Simulation summary

Formula	Space group	System	Method	Remark	Result
non-crystalline SiO2 with 4.1 surface OH groups per square nanometer	-	octylphosphonic acid adsorbed, 2.90 nm² cell	optB88-vdW//r2SCAN+rVV10	not checked against measurements; one patch of a glass that a learned potential made; the slab has a lower form	molecular adsorption energy (negative if bound) -2.03 eV
elementary step Ta(NH3)F4* → Ta(NH2)F4* + H* on the N-terminated (10-11) surface of ε-phase TaN	-	-	optB88-vdW//rev-vdW-DF2	the same calculation in rev-vdW-DF2 missed its lab check	E_TS − E_IS, with the adsorbed reactant as initial state 1.23 eV
dissociative electron attachment to gas-phase TiF2(OH)2 forming OH⁻ and TiF2(OH)	-	-	ωB97M-V//ωB97X-D3(BJ)	not checked against measurements	0 K thermochemical threshold energy 2.69 eV
C15 LaNi2	Fd-3m	r2SCAN structure	r2SCAN + Boltzmann transport with a constant mean free path	this method missed its lab check	Hall carrier concentration n_H at 295 K (from the magnitude of the mean R_H) 2.24 ×10²² cm⁻³; Hall mobility μ_H at 295 K per nanometer of mean free path 1.76 cm²/(V s)
gaseous ReO	-	name: rhenium monoxide	ωB97M-V//ωB97X-D3(BJ)	a ground state's spin is unsure; lacks the spin-orbit correction	vertical ionization energy 8.53 eV
gas-phase dissociative electron attachment e⁻ + AlH(NMe2) → Al(NMe2) + H⁻	-	-	B2GP-PLYP-D3(BJ)//ωB97X-D3(BJ)	not checked against measurements	0 K thermochemical threshold energy 1.23 eV
InGaZnO4 in the amorphous phase	-	O atom (bonded to 1 In, 1 Ga and 2 Zn; 3.18 Å from the defect) at an O vacancy (charge +2; the missing O was bonded to 1 Ga and 2 Zn; nearest metals Zn at 2.0 Å, Zn at 2.0 Å, Ga at 2.6 Å, Ga at 2.9 Å and In at 3.7 Å)	DFT (r2SCAN)	such values missed their lab check; a learned potential made the glass; includes a lasting rearrangement of the glass	NQCC C_Q for ¹⁷O -3.22 MHz; asymmetry parameter η of the electric field gradient tensor 0.61
OH* on Al/Ni-terminated NiAl(110) precovered with 10.7 O*/nm²	-	0.94 nm² cell	rev-vdW-DF2	the surface itself rearranges; an adsorbed state may be short-lived	shortest O-Al distance (adsorbate O, surface Al) 1.91 angstrom; length of the O–H bond in the adsorbed state 0.97 angstrom
an interstitial N2 molecule in amorphous In-Ga oxide (In:Ga = 3:1)	-	at a site beside a void where it rests at charge 0 as an N2 molecule, with N bonded to no metal, and N bonded to no metal, Fermi level at the conduction band minimum, against N2 gas	DFT (r2SCAN)	a learned potential made the glass; not checked against measurements; without dispersion; one site in one model	formation energy in charge state 0 1.21 eV
Rh(111) with 4.0 Cl/nm² on the terrace	-	etch step *RhCl + *Cl → RhCl2(g) (the Rh is an adatom, and takes Cl from the terrace), 0.99 nm² cell	r2SCAN+rVV10	not checked against measurements; r2SCAN+rVV10's magnetism here may be an artefact	ΔE_rxn before desorption of the products -0.26 eV; ΔE_r to the lowest-energy adsorbed product found -0.52 eV
the gas-phase ion-pair formation e⁻ + C2F4 → CF2⁺ + CF2⁻ + e⁻	-	parent molecule: tetrafluoroethylene	PBE0-D3(BJ)//ωB97X-D3(BJ)	not checked against measurements	0 K thermochemical threshold energy 14.09 eV
clean RuAl(110)	-	surface Ru atom (bonded to H, 6 Al and 4 Ru, and to 2 B of the adsorbate; 0.2 Å above the adsorbate-free surface's top heavy atom) beside reacted B2H6 (split into B2H4 (on Ru) and 2 × H (on Ru)), coverage 1.00 per nm²	r2SCAN ΔSCF on r2SCAN+rVV10 geometries	its lab check passed, but had no case like this; its calibration, in a metal, may not carry over; other products may be lower	Fermi-referenced Ru 3d5/2 XPS binding energy calibrated to a single measured peak 279.30 eV
Co	P63/mmc	free-standing 0.43 nm diameter [10-10] nanowire, 6 atoms per repeat, 300 K, current along the wire	DFT (PBEsol)	not checked against measurements; a lower magnetic state may have been missed	ballistic Landauer conductance 2.85 G₀; area-normalized ballistic conductance 1.51 ×10¹⁵ S/m²; ballistic conductance per area normalized to the bulk value 1.39; CRTA conductivity divided by the bulk value at identical τ 1.72; majority-spin fraction of the ballistic conductance 53 %
gaseous c-C5H10	-	name: cyclopentane	binary-encounter-Bethe (BEB) theory on Hartree-Fock orbitals with an ωB97M-V threshold	not checked against measurements	electron-impact ionisation rate coefficient for Maxwellian electrons at kT = 2 eV 1.7e-16 m³/s; electron-impact ionisation rate coefficient for Maxwellian electrons at kT = 3 eV 1.8e-15 m³/s; electron-impact ionisation rate coefficient for Maxwellian electrons at kT = 5 eV 1.4e-14 m³/s; electron-impact ionisation rate coefficient for Maxwellian electrons at kT = 10 eV 8.1e-14 m³/s
solid C10H30O3Si7 (SMILES C[Si]12O[Si]3(C)[Si](C)(C)[Si](C)(O1)[Si](C)(C)[Si](C)(O2)[Si]3(C)C)	-	molecular crystal, space group C2/m, 2 formula units per primitive cell	rev-vdW-DF2	-	d_avg(Si–O) 1.673 angstrom; d_avg(Si–C) 1.889 angstrom; mean Si-Si bond length 2.377 Å; min. intermol. H-H dist. 1.94 angstrom; closest intermolecular C···H contact 2.73 angstrom; closest intermolecular Si···H contact 3.19 angstrom
aqueous half-reaction [CrO2Cl2(OH)]⁻ + H2O + 3 H⁺ + 3 e⁻ ⇌ [CrCl2(OH)2(H2O)2]⁻	-	-	PBE0-D3(BJ)/SMD//B3LYP-D4 with 12 explicit outer waters	the method's mean absolute error on like measurements is 0.19 V; a species often fell apart among outer waters	standard half-cell reduction potential versus SHE 1.62 V
amorphous 2:1:3 indium-gallium-zinc oxide	-	H atom (neighbours In at 1.93 Å (which has 5 O), In at 2.00 Å (5 O); nearest O at 2.54 and 2.59 Å) at an O vacancy holding one H (charge 0; as H on metal; the missing O was bonded to 3 In and 1 Zn; nearest metals In at 2.0 Å, In at 2.1 Å, Zn at 2.4 Å, Zn at 3.2 Å and Zn at 3.2 Å)	DFT (r2SCAN)	a learned potential made the glass; it may ionize in a larger cell; this form is never the stable one in HSE06	integrated s spin density within the atom's PAW sphere 0.004 electrons
initially bare AlN(10-10), after adsorbing 6.5 HBr per nm²	-	reaction HBr(g) → HBr(surface, split or whole), 0.93 nm² cell	r2SCAN+rVV10	not checked against measurements	coverage-averaged reaction energy, 0 → this coverage -3.07 eV; average reaction energy from 4.3 per nm² to this coverage -2.02 eV
180° domain wall of (010) orientation in HfO2 in its polar orthorhombic Pca2_1 structure	-	with the tetragonal pattern reversed and the polar layers shifted by half a cell, at -1% biaxial strain across the polar axis	DFT (PBEsol)	not checked against measurements	polarisation change across the wall, with oxygen remaining in its cation tetrahedron 114.8 μC/cm2
La,Al-codoped polar orthorhombic (Pca2_1) HfO2 with La on 6.25% and Al on 6.25% of the cation sites and compensating vacancies on 3.12% of the O sites	-	stress-free, one quasi-random Hf28La2Al2O62 cell, lowest unconstrained path found for polarization reversal in 32 formula units	DFT (LDA)	not checked against measurements; the polar phase is strongly distorted; the path passes a structure below both polar states	ferroelectric switching barrier 13.4 meV per formula unit
the gas-phase dissociation AcOEt → CH3CHOC(O)CH3 + H	-	parent molecule: ethyl acetate	ωB97M-V//ωB97X-D3(BJ)	not checked against measurements	bond dissociation energy at 0 K 4.11 eV
free-standing (101) slab of tetragonal (P42/nmc) Hf0.5Zr0.5O2 with 6 cation layers	-	indexed on a 3.6 × 3.6 × 5.2 Å cell, Hf and Zr in alternate planes, bare, doped with 1 La for Hf and 1 interstitial H per 45 Å² cell, dopants in the middle layers	r2SCAN+rVV10	not checked against measurements; the doped film is only metastable	doping reaction energy (reactants: H2O and hexagonal La2O3, by-product: monoclinic HfO2) 0.199 eV per La; magnitude of the doping-induced change in the vacuum-level step 0.36 eV
bare Pt(111)	-	one impact of a neutral 4 eV Xe atom, incident at 45° from the normal, on a line that passes 1.40 Å from Pt at the top and 1.12 Å from Pt at the top, slab at 0 K, depths below the host's highest atom, negative above it	r2SCAN molecular dynamics	one trajectory, not a mean	instantaneous slab kinetic energy (t = 160.8 fs) 0.39 eV; instantaneous slab kinetic energy (t = 172.8 fs) 0.56 eV; instantaneous slab kinetic energy (t = 244.8 fs) 0.46 eV; instantaneous slab kinetic energy (t = 316.8 fs) 0.50 eV; instantaneous slab kinetic energy (t = 352.8 fs) 0.75 eV; instantaneous slab kinetic energy (t = 424.8 fs) 0.80 eV
bare α-Al2O3 (0001) substrate	-	surface Al atom (bonded to 3 O, and to C of the adsorbate; 0.7 Å above the adsorbate-free surface's top heavy atom) beside reacted SiHMe3 (split into C2H7Si (on Al and O) and CH3 (on Al)), coverage 0.73 per nm²	PBEsol ΔSCF on r2SCAN+rVV10 geometries	its lab check passed, but had no case like this; other products may be lower	XPS chemical shift of Al 2p3/2 from the substrate component -0.56 eV